Relaxed structures from a DFT study of Sn on Zn's site near the interface of amorphous Al2O3 on amorphous InGaZn4O7

They can include metastable forms and reference structures, such as a clean host or a free molecule. Learned potentials proposed many of the starting structures, and made any amorphous part.

A periodic cell (Al104Ga22In22O310SnZn87), relaxed in HSE06:
546
Lattice="11 11 0 -11 11 0 0 0 25.5228" pbc="T T T"
Al -7.41 12.33 -0.001
Al 3.605 12.341 0.035
Zn 3.549 15.383 0.025
Zn 3.586 4.384 0.069
O -2.436 7.757 0.171
Zn 0.548 12.33 0.19
O -5.455 14.916 0.177
O 5.493 14.88 0.158
O -2.442 18.753 0.162
Zn 2.247 6.968 0.348
Al -0.309 15.572 0.328
Al -0.297 4.604 0.352
Zn -0.479 7.914 0.43
Zn -5.903 8.63 0.363
Zn 5.09 8.63 0.362
Zn 2.224 17.98 0.387
Zn -0.492 18.859 0.432
Ga -4.372 11.494 0.489
Ga 6.619 11.503 0.504
O -3.997 9.727 0.56
O 7.02 9.741 0.562
In -3.419 5.826 0.672
In -3.435 16.816 0.66
O -7.794 8.843 0.763
O 3.201 8.836 0.763
O 2.997 5.619 1.429
O -4.987 7.199 1.421
O 6.013 7.206 1.416
Zn -2.392 13.29 1.413
O 2.994 16.603 1.42
Zn 8.554 13.314 1.483
O -7.073 12.847 1.66
O 3.93 12.869 1.69
O -0.575 12.556 1.827
O -0.691 1.647 1.996
O -3.28 4.027 2.077
O -0.143 4.53 2.138
O 0.864 7.62 2.092
In -3.259 8.46 2.108
In 7.755 8.459 2.103
O -4.148 12.361 2.092
O 6.815 12.377 2.107
O -3.227 14.978 2.064
O -0.129 15.475 2.111
O 0.87 18.59 2.087
In -5.286 14.195 2.264
In 5.678 14.216 2.264
Zn 4.464 6.532 2.382
Zn 4.453 17.53 2.374
O -2.337 17.591 2.538
Zn 1.366 5.727 2.582
O -2.326 6.613 2.567
Zn -8.65 8.925 2.606
Zn 2.363 8.91 2.603
Zn 1.367 16.689 2.578
Zn -0.289 10.903 2.803
Zn 10.704 10.962 2.85
O -1.477 9.374 2.95
O -9.338 10.705 3
O 1.672 10.691 3.041
Ga -7.969 11.976 3.035
O -1.463 20.38 2.951
Ga 3.044 11.97 3.055
Zn 0.328 2.832 3.176
Zn 0.329 13.795 3.158
O 4.867 4.878 3.306
O 4.851 15.891 3.32
Zn -0.526 7.7 3.53
Zn -0.507 18.716 3.536
In -2.064 4.839 3.646
O -7.219 7.927 3.609
O 3.79 7.923 3.618
O -4.058 9.587 3.631
O 6.95 9.581 3.625
In -2.06 15.832 3.634
O 2.178 2.471 3.8
O -6.616 11.033 3.833
O 4.39 11.02 3.844
Zn -4.702 11.645 3.846
O 2.17 13.454 3.806
Zn 6.291 11.652 3.859
Zn 5.285 8.946 4.438
Zn -5.732 8.955 4.435
O -5.447 13.546 4.356
O 5.508 13.555 4.371
O 1.955 5.483 4.457
O 1.957 16.465 4.451
In 3.429 3.876 4.643
Ga -2.372 10.012 4.594
Ga 8.626 10.009 4.593
O -0.797 3.433 4.726
O -0.793 14.405 4.687
In 3.436 14.858 4.654
Zn -5.252 5.726 4.841
O 10.26 11.144 4.837
O -0.734 11.165 4.79
Zn -5.246 16.718 4.831
O 0.912 8.388 4.862
O 0.917 19.379 4.863
O -1.052 6.329 5.042
O -1.039 17.309 5.021
Zn 2.602 7.333 5.08
Zn 2.604 18.32 5.073
Zn 1.01 10.331 5.197
O -3.43 5.024 5.285
Zn -10.024 10.308 5.289
O 7.653 11.429 5.345
O -3.42 16.024 5.278
O -3.342 11.427 5.353
O -4.66 7.379 5.561
O 6.336 7.369 5.56
Zn -6.748 11.494 5.714
Zn 4.253 11.479 5.73
In 0.384 15.834 5.738
In 0.383 4.855 5.755
O -2.093 8.645 5.794
O -2.089 19.623 5.773
Ga -2.884 6.871 5.91
Zn -1.588 12.541 5.942
Zn 9.413 12.555 5.941
Ga -2.888 17.863 5.905
O 4.643 4.642 6.086
O 4.636 15.652 6.098
O 5.083 9.749 6.196
O -5.939 9.751 6.197
O -8.593 11.244 6.215
O 2.401 11.231 6.21
In -4.554 14.223 6.181
In 6.437 14.229 6.188
In -0.269 7.95 6.591
In -0.273 18.927 6.593
O 1.811 3.606 6.685
O 1.804 14.59 6.681
O 3.241 18.733 6.846
O 3.241 7.738 6.853
Zn -4.385 10.809 6.906
Zn 6.625 10.815 6.912
Zn 1.517 1.685 7.036
O -5.634 12.467 7.019
O 5.364 12.465 7.027
Zn 1.512 12.667 7.04
O -2.815 13.462 7.146
O 8.175 13.455 7.149
Zn -5.675 8.138 7.229
Zn 5.316 8.139 7.232
O 0.556 6.181 7.432
Zn -8.21 9.598 7.44
O 0.558 17.162 7.423
O 0.731 20.488 7.447
O 0.734 9.473 7.493
Zn 2.761 9.596 7.456
O -0.298 1.485 7.609
O -0.304 12.475 7.606
O -2.277 6.912 7.734
O -2.265 17.914 7.726
Zn 4.687 5.128 7.972
Zn 4.685 16.126 7.984
Zn 2.322 6.801 8.245
O 6.254 15.05 8.2
O -4.744 15.052 8.19
Zn 2.326 17.793 8.236
O -4.247 9.654 8.445
Ga 1.975 3.848 8.54
O -5.399 6.767 8.541
O 5.604 6.768 8.539
O 6.764 9.662 8.452
Ga 1.971 14.841 8.535
Zn -1.301 2.868 8.553
Zn -6.765 12.193 8.579
Zn 4.234 12.188 8.585
Zn -1.299 13.865 8.555
Zn 0.043 21.835 8.643
Zn 0.036 10.834 8.655
Zn -3.687 5.636 8.835
Zn -4.006 13.378 8.806
Zn 6.991 13.371 8.808
Zn -3.689 16.636 8.838
O -7.163 10.311 8.928
O 3.833 10.306 8.928
O -8.44 13.132 8.906
O 2.556 13.127 8.905
Zn -0.749 5.731 8.969
Zn -0.749 16.725 8.965
O 3.123 5.134 9.122
In -2.682 8.523 9.131
In 8.323 8.522 9.133
O 3.114 16.129 9.124
O 0.402 4.025 9.434
O -2.208 4.474 9.35
O 0.398 15.016 9.43
O -2.21 15.475 9.35
O -1.499 10.127 9.701
O 9.511 10.126 9.695
O 2.368 7.74 9.872
O -5.315 12.414 9.934
O 5.684 12.408 9.94
O 2.355 18.749 9.854
Zn -5.3 10.25 10.093
Zn 5.704 10.249 10.097
O -2.44 13.049 10.083
O 8.56 13.047 10.083
O -0.537 7.125 10.289
O -9.826 10.966 10.254
O 1.171 10.967 10.263
O -0.538 18.126 10.279
O -3.457 7.102 10.417
Zn -5.466 7.283 10.404
Zn 5.532 7.284 10.402
O -3.456 18.101 10.414
In -8.149 9.617 10.692
In 2.85 9.617 10.697
Ga -2.434 11.377 10.825
Ga 8.572 11.373 10.822
In -8.855 12.693 10.982
In 2.144 12.692 10.985
Ga -2.573 3.681 11.114
Ga 1.102 7.264 11.081
Ga -2.574 14.683 11.115
Ga 1.101 18.264 11.071
Zn 3.477 5.108 11.236
O -6.237 8.848 11.244
O 4.766 8.851 11.246
Zn 3.477 16.104 11.239
Zn 0.409 4.405 11.398
Zn -0.218 9.967 11.405
O -3.825 10.394 11.373
O 7.185 10.388 11.372
Ga -5.595 13.475 11.398
Ga 5.406 13.471 11.403
O -4.392 14.894 11.366
O 6.609 14.89 11.368
Zn 0.409 15.405 11.395
Zn -0.212 20.967 11.398
O -7.295 14.184 11.505
O 3.706 14.181 11.506
Zn -2.011 6.963 11.732
Zn -2.011 17.961 11.73
O -7.519 11.318 11.822
O 3.48 11.318 11.827
O -1.4 4.933 11.854
O -6.049 6.145 11.95
O 4.952 6.147 11.949
O -1.399 15.937 11.852
O 1.206 19.815 12.049
O 1.716 5.77 12.064
O 1.203 8.817 12.054
O 1.715 16.773 12.059
O 0.731 2.656 12.16
O -1.207 11.43 12.172
O 9.799 11.426 12.169
O 0.731 13.66 12.161
O -1.588 8.658 12.659
O -1.585 19.653 12.656
Zn -4.526 5.3 12.786
Zn -4.527 16.301 12.787
O -2.533 2.634 12.899
O -2.534 13.64 12.898
Zn -6.264 7.856 12.981
Zn 4.735 7.856 12.982
Zn -3.25 9.588 13.028
Zn 7.754 9.586 13.03
Ga -0.807 1.97 13.124
O -5.371 12.635 13.137
O 5.63 12.631 13.142
Ga -0.808 12.975 13.125
Al -6.885 11.539 13.421
Al 4.115 11.538 13.426
O -2.998 6.242 13.618
O -2.998 17.241 13.62
Zn 0.028 8.584 13.703
Zn 0.031 19.582 13.698
Zn -1.331 5.289 13.804
Zn -1.33 16.291 13.805
O 3.015 7.538 13.891
O 3.016 18.541 13.89
Al 2.016 6.074 14.04
Al 2.018 17.077 14.04
O -4.656 8.333 14.105
O 6.345 8.332 14.105
Ga -3.883 13.42 14.118
Ga 7.12 13.418 14.121
Zn -6.69 14.253 14.085
Zn 4.313 14.254 14.085
Zn 1.565 2.699 14.153
O 2.732 4.433 14.241
O 0.234 6.675 14.244
Zn 1.567 13.7 14.152
O 2.736 15.436 14.239
O 0.237 17.675 14.247
O -6.77 9.993 14.341
O 4.229 9.991 14.346
O -7.817 12.664 14.289
O 3.186 12.667 14.293
O -4.814 15.065 14.344
O 6.191 15.065 14.344
O 0.19 1.255 14.434
O -0.448 3.747 14.401
O 0.194 12.255 14.429
O -0.448 14.747 14.399
O -3.784 10.643 14.614
O 7.22 10.638 14.618
O 1.244 20.637 14.846
O 1.245 9.636 14.85
Al -3.433 7.32 14.976
Al -8.139 8.93 14.951
Al 2.86 8.924 14.954
Al -3.434 18.319 14.978
Al -5.207 9.766 15.254
Al 5.794 9.764 15.254
Al -10.628 11.007 15.567
Al 0.372 11.009 15.566
O -1.967 7.834 15.849
O -3.2 12.888 15.772
O 7.801 12.885 15.777
O -1.973 18.836 15.856
O 4.347 5.685 16.018
O 1.831 6.007 16
O -1.281 10.426 15.964
O 9.72 10.427 15.973
Al -2.871 11.181 15.986
Al 8.129 11.178 15.992
O 4.351 16.688 16.016
O 1.839 17.013 16.001
Al -0.23 3.784 16.116
Al 0.2 6.71 16.065
Al -0.23 14.783 16.115
Al -5.104 15.774 16.059
Al 5.9 15.776 16.059
Al 0.208 17.711 16.068
Al 2.968 4.433 16.153
O -4.186 6.375 16.231
O -6.409 14.24 16.166
O 4.597 14.243 16.166
Al 2.972 15.435 16.151
O -4.193 17.374 16.229
O 1.499 3.259 16.269
O 1.501 14.263 16.265
O -0.891 5.426 16.595
O -7.816 8.425 16.596
O 3.181 8.411 16.597
O -5.67 11.164 16.56
O 5.337 11.163 16.558
O -0.887 16.428 16.594
O -4.645 8.898 16.697
O 6.348 8.894 16.7
O -3.6 4.159 16.977
Al -1.268 8.966 16.967
O -3.601 15.158 16.977
Al -1.268 19.965 16.974
O 0.331 8.19 17.071
O -10.083 11.54 17.069
O 0.909 11.548 17.067
Al -6.159 12.78 17.119
Al 4.848 12.781 17.115
O 0.334 19.194 17.073
O -1.146 2.884 17.248
O -1.148 13.885 17.244
Al 3.504 6.488 17.406
Al 3.504 17.489 17.405
Al 1.623 2.001 17.537
Al -2.45 5.369 17.542
Al 1.626 13.004 17.533
Al -3.035 13.539 17.523
Al 7.97 13.543 17.524
Al -2.446 16.364 17.54
O -3.264 11.004 17.727
O 7.738 10.992 17.734
Al -4.58 7.456 17.789
Al 6.417 7.45 17.79
Al 1.921 8.647 17.835
Al 1.926 19.658 17.833
O 3.071 4.722 17.939
O 3.292 12.529 17.939
O 3.075 15.724 17.936
Al -4.919 10.242 17.974
Al 6.079 10.235 17.973
O -7.712 12.532 17.954
O -4.831 13.337 18.21
O 6.179 13.332 18.208
O -5.983 6.568 18.436
O 5.016 6.562 18.439
O -3.223 6.594 18.566
O 2.413 7.188 18.626
O -3.225 17.589 18.562
O 2.409 18.193 18.619
O -1.515 9.431 18.666
O -1.506 20.43 18.677
O 2.216 10.033 18.837
O 1.094 2.938 18.931
O -8.787 10.034 18.854
O 1.099 13.939 18.928
Al -0.799 3.077 19.1
O -1.833 4.574 19.097
O -4.998 8.82 19.074
O 5.994 8.816 19.08
O -2.206 12.895 19.078
O 8.798 12.892 19.083
Al -0.799 14.071 19.095
O -1.83 15.573 19.095
Al -2.059 11.136 19.232
Al 8.938 11.132 19.236
Al 3.329 11.336 19.246
O -5.915 11.125 19.325
O 5.088 11.122 19.321
Al -7.674 11.34 19.263
Al 2.511 4.181 19.491
Al 2.522 15.178 19.49
Al -5.263 14.094 19.723
Al 5.75 14.088 19.721
O -4.544 4.683 20.049
O 1.141 5.286 20.078
Al -2.819 5.627 20.149
Al -5.803 5.924 20.069
Al 5.192 5.929 20.075
O 0.733 8.409 20.144
Al -0.993 8.506 20.058
O -7.058 14.102 20.115
O 3.956 14.088 20.099
O -4.55 15.687 20.052
O 1.142 16.285 20.066
Al -2.824 16.619 20.144
Al -0.991 19.5 20.069
O 0.735 19.407 20.17
Al 2.03 6.954 20.333
O -0.326 11.246 20.258
O 10.672 11.249 20.271
Al 2.035 17.946 20.326
Al -9.822 10.145 20.431
Al 1.181 10.142 20.418
O -1.663 6.997 20.456
O -1.684 18 20.458
O 3.574 5.575 20.637
Al -5.934 8.627 20.559
Al 5.051 8.634 20.566
O -3.238 10.81 20.553
O 7.767 10.805 20.567
O 3.581 16.553 20.622
Al 6.108 11.33 20.848
O -8.563 11.421 20.804
O 2.448 11.415 20.783
O -0.467 3.03 20.942
Al -4.891 11.338 20.853
O -0.471 14.018 20.932
O -7.659 8.302 20.958
O 3.322 8.33 20.969
O -5.092 13.061 21.145
O 5.917 13.052 21.145
O -5.121 7.142 21.177
O 5.865 7.149 21.185
Al 0.572 4.359 21.432
Al 0.577 15.341 21.41
O -1.479 9.186 21.638
O -5.68 9.97 21.649
Al -0.263 1.431 21.656
O 5.311 9.976 21.658
Al -0.256 12.42 21.659
O -1.465 20.184 21.653
Al 4.265 13.615 21.839
Al -6.731 13.625 21.854
O -2.62 5.55 22.018
O 2.196 14.739 22.021
O -2.617 16.532 22.017
O 2.189 3.764 22.055
O 1.842 6.639 22.134
O 1.857 17.616 22.123
Al -1.963 7.297 22.178
Al -2.59 10.484 22.221
Al 8.415 10.483 22.236
Al -1.976 18.271 22.183
O -10.054 10.084 22.378
O 0.952 10.07 22.353
Al 3.298 5.342 22.503
O -1.763 12.125 22.522
O 9.236 12.136 22.54
Al 3.295 16.303 22.49
Al -8.638 11.305 22.599
Al 2.351 11.315 22.572
Al -7.98 8.023 22.724
Al 2.983 8.068 22.738
O -7.034 12.133 22.764
O 3.967 12.134 22.759
O -6.272 15.082 22.81
O 4.722 15.059 22.811
O 1.067 12.609 22.919
O 1.05 1.626 22.956
O -0.214 4.822 22.964
O -3.355 7.924 23.004
O 7.643 7.937 22.999
O -4.158 11.314 22.99
O 6.848 11.307 23.008
O -0.201 15.782 22.955
O -6.756 6.78 23.138
Al -5.001 7.193 23.073
Al 5.984 7.217 23.076
O 4.222 6.833 23.152
O -0.549 18.447 23.24
O -0.557 7.494 23.26
Al -2.034 15.571 23.337
Al -0.379 20.25 23.333
Al -2.05 4.601 23.351
Al -0.381 9.306 23.362
O -7.711 9.795 23.434
Al -5.919 10.54 23.372
Al 5.068 10.559 23.38
O -3.439 14.374 23.4
O 7.556 14.389 23.393
O 3.261 9.843 23.475
Al -3.1 12.652 23.545
Al 7.876 12.669 23.548
Al 0.824 6.365 23.647
Al 0.848 17.328 23.642
Al 1.692 3.323 23.793
Al 1.638 14.252 23.754
O -2.033 9.941 23.885
O 8.991 9.931 23.895
Al -4.95 15.22 23.999
Al 6.038 15.212 24.006
O 2.303 5.115 24.089
O -5.235 8.844 24.079
O 5.765 8.863 24.086
O 2.281 16.063 24.063
O -4.438 5.864 24.215
O 1.942 7.872 24.205
O -4.453 16.881 24.201
O 1.991 18.817 24.198
Al -3.295 8.881 24.546
Al 7.703 8.889 24.548
O 3.006 13.72 24.745
O -7.923 13.755 24.723
Al -8.84 9.521 24.948
Al 2.119 9.567 24.992
O 0.334 20.431 25.043
O 0.469 3.21 25.127
O -1.911 4.735 25.134
O 0.298 9.536 25.07
O -5.964 11.39 25.067
O 5.029 11.397 25.081
O 0.388 14.15 25.087
O -1.921 15.742 25.117
Sn 0.048 1.048 25.236
O -8.838 11.301 25.317
O -2.993 12.466 25.267
O 7.96 12.517 25.28
O 0.351 6.168 25.414
O 0.358 17.133 25.406
O 2.165 11.312 25.496
